Calculations on Lu$_{5}$Cu$_{4}$Zr$_{10}$N$_{20}$ in #8 with r²SCAN yield a D$_{calc}$ of 7.74 g/cm³, an E$_{compound}$ − E$_{competing}$ phases of 87 meV atom⁻¹, an E$_{coh}$ per atom of 6.39 eV per atom and a DOS at E$_{F}$ of 0.22 per eV per atom.